DFT results

| crystal | space group | system | method | median free path (heat carriers) [nm] | median speed (heat carriers) [km/s] | median lifetime (heat carriers) [ps] |
|---|---|---|---|---|---|---|
| Cu3TaTe3Se | R3m, No. 160 | absolute temperature 600 K | r2SCAN+rVV10 | 42 | 1.7 | 21 |
| ordered InAs0.5P0.5 | I-42d, No. 122 | absolute temperature 600 K | r2SCAN+rVV10 | 360 | 2.3 | 160 |
| LiNi2P3O10 | P2_1/m, No. 11 | absolute temperature 600 K | r2SCAN+U | 18 | 3.8 | 4.0 |
| MnPtGeO6 | P-31c | at 600 K | r2SCAN+U | 20 | 3.4 | 5.6 |
| KMnPO3F3 | P2_1/c, No. 14 | absolute temperature 300 K | r2SCAN+U | 7.5 | 2.4 | 2.8 |
| Ba3MgSb2O9 | P-3m1 | at 300 K | r²SCAN | 45 | 3.3 | 13 |
| Sr3AcMn2O8 | Amm2, No. 38 | absolute temperature 300 K | r2SCAN+U | 31 | 3.1 | 11 |
| Ca3PN | Pnma | at 600 K | r²SCAN | 5.7 | 3.2 | 1.9 |